DFT results

SrMg₅In₆ (Cmmm) was studied in r2SCAN, where its stiffness matrix element C11 equals 67.9 GPa, its stiffness matrix element C12 equals 25.6 GPa, its stiffness matrix element C13 equals 31.2 GPa, its stiffness matrix element C22 equals 61.0 GPa, its stiffness matrix element C23 equals 34.1 GPa and its stiffness matrix element C33 equals 65.3 GPa.
Sc₃Zr₂Zn (P4/mmm) was studied in r2SCAN, where its nearest-neighbour Sc–Zn distance equals 2.90 Å, its nearest-neighbour Sc–Zr distance equals 3.20 Å and its nearest-neighbour spacing d(Sc–Sc) equals 3.23 Å.
Within r2SCAN+rVV10, C6H4BaN2O5 (P-1) is found to have a stiffness matrix element C11 of 39.6 GPa, a stiffness matrix element C12 of 17.9 GPa, a stiffness matrix element C13 of 17.9 GPa, a stiffness matrix element C22 of 34.7 GPa, a stiffness matrix element C23 of 24.4 GPa and a stiffness matrix element C33 of 70.9 GPa.
Within r2SCAN, Y4Al4O11 (Pm) is found to have a valence-band hole effective mass at an angle of 19° to the reciprocal axis a* of 0.72 mₑ, an effective mass of holes at 19° to the c-axis of 1.1 mₑ and a b-axis hole effective mass of 3.3 mₑ.
Hf₃PdAu₂Al₃ (P6̄2m) was studied in r2SCAN, where its reflectivity for light of wavelength 450 nm equals 53 %, its reflectivity for light of wavelength 550 nm equals 50 %, its reflectivity for light of wavelength 633 nm equals 52 % and its reflectivity for light of wavelength 650 nm equals 53 %.
RbCuPtCl₆ (P312) was studied in r2SCAN + SOC, where its r2SCAN band gap with spin-orbit coupling equals 0.37 eV.
Rb₂CrF₆ (Fm3̄m) was studied in r2SCAN+U, where its B0 equals 21 GPa.
SrCaBiSbO₆ (P222) was studied in r2SCAN, where its ΔEf equals -2.20 eV atom⁻¹.
Within r2SCAN+U, SrNi₂F₆ (P3̄1m) is found to have a magnetization M of 0.44 μB per atom.
La2NiSi3 (P6/mmm) was studied in r2SCAN, where its plasma frequency ωp equals 2.86 eV, its r.m.s. Fermi speed equals 3.49 ×10⁵ m/s, its product of electrical resistivity ρ and carrier mean free path λ equals 21.9 ×10⁻¹⁶ Ω m², its min. plasma freq. equals 2.70 eV, its maximum plasma frequency equals 2.93 eV and its ρλ along the most favorable axis equals 21.6 ×10⁻¹⁶ Ω m².
Within r2SCAN, SrCa₃Zn (P2₁/m) is found to have a nearest-neighbour Ca–Zn distance of 3.06 Å and a nearest-neighbour Sr–Zn distance of 3.36 Å.
Within r2SCAN+U, TlHg₂UCl₆ (Fm3̄m) is found to have an unsigned on-site spin magnetic moment (U, w/ SOC) of 1.04 μ_B.